{"compound": "GaO₃Sc", "space_group": "C2/m, no. 12", "method": "HSE06", "HSE06 minimum same-k energy spacing from the lowest conduction band to the next near the conduction band minimum (up to 5 eV) [eV]": 0.69}
{"compound": "(112) chalcopyrite BeN₂Si surface", "method": "r2SCAN", "surface energy γ [J m⁻²]": 3.39}